Calculated properties

At the r2SCAN+U level, NiGaO3 in No. 2 shows a nearest neighbours (Ni–O) of 1.88 Å and a nearest neighbours (Ga–O) of 1.89 Å.

According to DFT (r2SCAN), 1:2 ordered perovskite Ba3ZnTa2O9 has a nearest neighbours (Ta–O) of 1.93 Å, a nearest neighbours (Zn–O) of 2.14 Å and a nearest neighbours (Ba–O) of 2.88 Å.

According to DFT (r2SCAN), Ag2VO2(AsO4) in No. 2 has a nearest neighbours (V–O) of 1.62 Å, a nearest neighbours (As–O) of 1.68 Å and a nearest neighbours (Ag–O) of 2.22 Å.

According to DFT (r2SCAN), Ca3Bi2O7 in Cmc21 has a nearest neighbours (Bi–O) of 2.18 Å and a nearest neighbours (Ca–O) of 2.27 Å.

According to DFT (r2SCAN), pyrite-type NiSe2 in No. 205 has a nearest neighbours (Se–Se) of 2.38 Å and a nearest neighbours (Ni–Se) of 2.52 Å.

At the r2SCAN+rVV10 level, TlSmS2 in R-3m shows a nearest neighbours (Sm–S) of 2.81 Å and a nearest neighbours (Tl–S) of 3.22 Å.

According to r2SCAN+rVV10, Sb2Se3 in No. 167 has a nearest neighbours (Sb–Se) of 2.78 Å.

According to r2SCAN+U, MgNiF4 in No. 109 has a nearest neighbours (Mg–F) of 1.98 Å and a nearest neighbours (Ni–F) of 2.00 Å.